{"compound": "B1 C1 Fe1 Y1", "space_group": "P4/nmm, no. 129", "method": "r²SCAN", "density [g/cm³]": 5.55}
{"compound": "Ce1 Pd1 Sb1", "space_group": "P63/mmc, no. 194", "method": "r²SCAN", "density [g/cm³]": 8.20}